{"compound": "trigonal HfTa3V8", "space_group": "P3m1, #156", "system": "neutral vacant tantalum site (next to 1 Hf, 3 Ta and 12 V), 36-atom supercell, referenced to the pure elements", "method": "DFT (PBEsol)", "defect formation energy [eV]": 5.71}